* Ca2CoCuO4 [Cmmm]: r2SCAN meta-GGA (remark: doubtful) average nearest-neighbor distance around Co (CN = 2) 1.908 Å